First-principles data

shorted FeCAP made of (001)-oriented Pca21 ZrO2 and Mo(110) electrodes, 8 cation planes thick, bcc Mo strained to fit the film, abrupt single-domain model, polarization counted from cubic fluorite, with 1 O removed for each outermost cation at its top interface, polarized toward the top interface by TASK on r2SCAN+rVV10 geometries (remark: not checked against measurements) → Δ(E_CBM − EF) at the top interface relative to the stoichiometric termination -1.15 eV
P-4m2 phase of InAlP2 in which magnesium substitutes for 12.5% of the aluminum atoms (1.4×10²¹ dopants per cm³), ordered-alloy model without spin-orbit coupling, periodic arrangement of neutral dopant atoms, undoped bulk r2SCAN cell dimensions by HSE06 on r2SCAN geometries (remark: not checked against measurements) → Ec(0.21 of Γ→Z) − E_CBM in the undoped host 0.135 eV, Δ(E_valley − E_CBM) on doping for the conduction valley at fraction 0.21 from Γ toward Z 0.014 eV, EC,R − E_CBM (undoped host) 0.323 eV, change in the R-point conduction valley energy measured from the band edge due to doping -0.027 eV
IrSi in #62, vacancy-mediated Au diffusion, Ir-site species + V_Ir pair, cell setting with b < a < c by DFT-r2SCAN → QTAIM (Bader) net atomic charge of Au at the saddle point -0.75 e, m_Au at the TS 0 Bohr magnetons, saddle-point relaxation volume 1.5 Å³, shortest Au-Si interatomic distance at the saddle point 2.52 angstrom, shortest Au-Ir interatomic distance at the saddle point 2.76 angstrom
clean Ta(110) surface, N atom (bonded to 2 H and C, and to Ta of the surface) of intact adsorbed aniline, adsorption density 0.81 nm⁻² by r2SCAN ΔSCF on r2SCAN+rVV10 geometries (remark: its lab check passed, but had no case like this) → EB(N 1s) (EF = 0, calibrated to one experimental line) 400.80 eV
migration of oxygen in the plane of the coincidence interface between Ir(111) and the Ti-terminated (111) face of TiN, 16:13 lattice match, 13.9° rotation, strains of 0.8% and 0.8% in TiN by DFT-PBEsol (remark: the same calculation in r2SCAN missed its lab check; an idealized interface; metastable, as the host can rebuild around the defect) → ΔE for moving the solute from its most stable bulk Ir site to the segregation site (negative = downhill) -3.29 eV
gaseous SnMe3(CF3), name: trimethyl(trifluoromethyl)tin by binary-encounter-Bethe (BEB) theory on Hartree-Fock orbitals with an ωB97M-V threshold (remark: not checked against measurements) → total electron impact ionisation cross-section at 12 eV 0.316 Å², total electron impact ionisation cross-section at 15 eV 1.27 Å²
GaN, point defect Os_Ga, charge +2, spin 1/2, about Cs symmetry, nucleus: Ga with 4 N at 1.92 to 2.03 Å, 3.29 Å from the atom with the most spin, mean of 2 alike by r2SCAN on HSE06 geometries → ⁶⁹Ga quadrupolar coupling constant CQ 26.0 MHz, atomic spin population (Voronoi partitioning) 0.008 electrons
decomposition of SiH3CH3* to SiH2CH3* + H* over Co/Si-terminated CoSi(100) in the presence of coadsorbed CO (3.4 nm⁻²), periodic surface cell of 1.17 square nanometres by rev-vdW-DF2 (remark: this method missed its lab check on clean surfaces' barriers; the clean surface's value is doubtful) → difference in gas-referenced transition-state energy between the covered and clean surfaces (covered − clean) -0.19 eV
clean bixbyite In2O3(111) surface, surface In atom (bonded to 4 O, and to 2 F of the adsorbate; 1.0 Å below the adsorbate-free surface's top heavy atom) beside reacted MoF6 (split into F5MoO (with O from the slab, on In) and F (on In)), adsorption density 0.56 nm⁻² by r2SCAN ΔSCF on r2SCAN+rVV10 geometries (remark: its lab check passed, but had no case like this; its calibration, in a metal, may not carry over; other products may be lower) → EB(In 3d5/2) (adsorbate-free surface E_vac = 0, calibrated to one experimental line) 449.80 eV
Ge(111), with one H on each top Ge atom, after replacing 2.4 H per nm² by Cl, reaction H(surface) + HCl(g) → Cl(surface) + H2(g), 1.25 nm² cell by rev-vdW-DF2//r2SCAN+rVV10 (remark: r2SCAN+rVV10 missed its lab check on metals) → mean energy of reaction for building up this coverage from zero -0.76 eV, mean energy of reaction for raising the coverage from 0.8 per nm² to this value -0.75 eV
surface reaction cyclo[C(CHO)CHCHCHCH](ads) → cyclo[C(CO)CHCHCHCH](ads) + H(ads) on Ir(100) by harmonic transition-state theory on optB88-vdW//rev-vdW-DF2 (remark: the same calculation in rev-vdW-DF2 missed its lab check on barriers) → base-10 logarithm of the forward reaction rate constant in s⁻¹ at 200 °C 6.2, base-10 logarithm of the forward reaction rate constant in s⁻¹ at 300 °C 7.4, base-10 logarithm of the forward reaction rate constant in s⁻¹ at 400 °C 8.2, log10 of the reverse rate constant in s⁻¹ at 300 °C, per site at unit coverages 4.4
amorphous gallium-zinc oxide (1:1 Ga:Zn), Ga atom (bonded to 5 O at 1.90 to 2.05 Å), quenched structure 4, no defects by DFT-r2SCAN (remark: such values missed their lab check; a learned potential made the glass) → C_Q(⁷¹Ga) 9.7 MHz, EFG asymmetry parameter η 0.41